{"compound": "omega-Zr (0001)", "system": "slab thickness = 5.2 Å", "method": "GGA-PBEsol", "mean distance to the closest neighbouring atom [Å]": 2.862, "extent of the slab's atomic coordinates along the surface normal [Å]": 2.781, "separation of the closest pair of atoms [Å]": 2.781}
{"compound": "SiO2 (010)", "space_group": "#33", "system": "slab thickness = 10.6 Å", "method": "GGA-PBEsol", "mean distance to the closest neighbouring atom [Å]": 1.595, "extent of the slab's atomic coordinates along the surface normal [Å]": 9.465, "separation of the closest pair of atoms [Å]": 1.520}
{"compound": "rock-salt TaC", "space_group": "Fm-3m", "system": "(001) surface, 4.5 Å film", "method": "GGA-PBE", "mean distance to the closest neighbouring atom [Å]": 2.160, "extent of the slab's atomic coordinates along the surface normal [Å]": 2.284, "separation of the closest pair of atoms [Å]": 2.160}
{"compound": "InGaAlAs3", "system": "thin film exposing the (010) face, ~10 Å slab cut parallel to {100} of the tetragonal parent structure, with Sb occupying the outermost As sites", "method": "GGA-PBE", "mean distance to the closest neighbouring atom [Å]": 2.541, "vertical distance between the top and bottom atoms [Å]": 9.497, "nearest-neighbour distance from a substitution site to the rest of the slab [Å]": 2.620}
{"compound": "Ni3Al4 (001)", "space_group": "#12", "system": "slab thickness = 4.5 Å", "method": "GGA-PBEsol", "mean distance to the closest neighbouring atom [Å]": 2.375, "extent of the slab's atomic coordinates along the surface normal [Å]": 2.849, "separation of the closest pair of atoms [Å]": 2.366}
{"compound": "Mg3ZnO4", "space_group": "R-3m", "system": "(11-20) surface, 4.5 Å film", "method": "GGA-PBE", "mean distance to the closest neighbouring atom [Å]": 2.051, "extent of the slab's atomic coordinates along the surface normal [Å]": 2.961, "separation of the closest pair of atoms [Å]": 1.990}
{"compound": "Ga (010)", "space_group": "#64", "system": "slab thickness = 3.9 Å", "method": "GGA-PBE", "mean distance to the closest neighbouring atom [Å]": 2.699, "extent of the slab's atomic coordinates along the surface normal [Å]": 1.409, "separation of the closest pair of atoms [Å]": 2.699}
{"compound": "AgCu (110)", "space_group": "#129", "system": "slab thickness = 7.9 Å", "method": "r²SCAN", "mean distance to the closest neighbouring atom [Å]": 2.523, "extent of the slab's atomic coordinates along the surface normal [Å]": 6.146, "separation of the closest pair of atoms [Å]": 2.394}
{"compound": "ordered ZrSTe0.375Se0.625", "system": "nanosheet", "method": "GGA-PBEsol", "mean distance to the closest neighbouring atom [Å]": 2.607, "vertical distance between the top and bottom atoms [Å]": 3.320, "lattice parameter a [Å]": 12.88, "unit cell dimension b [Å]": 14.86, "average nearest-neighbor distance around Se (CN = 3) [Å]": 2.684, "average nearest-neighbor distance around Te (CN = 3) [Å]": 2.906}
{"compound": "HgSO4", "space_group": "#31", "system": "nanosheet, 2L", "method": "PBE+D3(BJ)", "mean distance to the closest neighbouring atom [Å]": 1.607, "vertical distance between the top and bottom atoms [Å]": 8.393, "mean layer spacing [Å]": 4.906}
{"compound": "TiTaAl4 (010)", "space_group": "#38", "system": "slab thickness = 5.9 Å", "method": "GGA-PBEsol", "mean distance to the closest neighbouring atom [Å]": 2.737, "extent of the slab's atomic coordinates along the surface normal [Å]": 4.110, "separation of the closest pair of atoms [Å]": 2.674}
{"compound": "W2Mo", "system": "thin film exposing the (001) face, about 14 Å thick, with tantalum in place of the outermost tungsten", "method": "GGA-PBEsol", "mean distance to the closest neighbouring atom [Å]": 2.702, "vertical distance between the top and bottom atoms [Å]": 12.47, "nearest-neighbour distance from a substitution site to the rest of the slab [Å]": 2.688}
{"compound": "pyrite-type PdSe2 (001)", "system": "slab thickness = 9.2 Å", "method": "LDA", "mean distance to the closest neighbouring atom [Å]": 2.439, "extent of the slab's atomic coordinates along the surface normal [Å]": 7.651, "separation of the closest pair of atoms [Å]": 2.380}
{"compound": "ScInSe3", "space_group": "#156", "system": "nanosheet, 3L", "method": "r2SCAN+D3(BJ)", "mean distance to the closest neighbouring atom [Å]": 2.585, "vertical distance between the top and bottom atoms [Å]": 26.19, "mean layer spacing [Å]": 9.775}
{"compound": "Fe2PtPd (110)", "space_group": "#47", "system": "slab thickness = 8.7 Å", "method": "GGA-PBEsol", "mean distance to the closest neighbouring atom [Å]": 2.594, "extent of the slab's atomic coordinates along the surface normal [Å]": 6.508, "separation of the closest pair of atoms [Å]": 2.583}
{"compound": "Ag2TaNbO6", "space_group": "R-3", "system": "(11-20) surface, 5.5 Å film", "method": "GGA-PBEsol", "mean distance to the closest neighbouring atom [Å]": 1.925, "extent of the slab's atomic coordinates along the surface normal [Å]": 5.002, "separation of the closest pair of atoms [Å]": 1.816}